Si(100)-(2×1) passivated with one Br per dimer atom (two per dimer), etch step (*Si)2(*SiBr)SiBr + HBr(g) → (*Si)2SiBr2 + *SiHBr (HBr breaking the Si-Si dimer bond), 1.18 nm² surface cell by ωB97M-V//r2SCAN+rVV10 (remark: not checked against measurements) → E_ads of the reactant prior to reaction (more negative = stronger binding) -0.21 eV, reaction energy relative to the separated reactants 0.41 eV
amorphous SiO2 with 4.1 OH per nm², reaction O-H* + SiMe3(NHSiMe3) → O-SiMe2(NHSiMe3)* + CH4 (first ligand exchange), 1.45 nm² cell by RPBE//r2SCAN+rVV10 (remark: not checked against measurements; one patch of a glass that a learned potential made) → E(pre-reaction complex) − E(surface) − E(gas-phase reactant) 0.28 eV, ΔE_rxn (separated reactants → separated products) -1.13 eV, reaction energy at the best site found, after byproduct desorption and relative to the separated reactants -1.18 eV, E(adsorbed products before desorption) − E(separated reactants) -0.80 eV, energy of desorption of the volatile reaction product -0.33 eV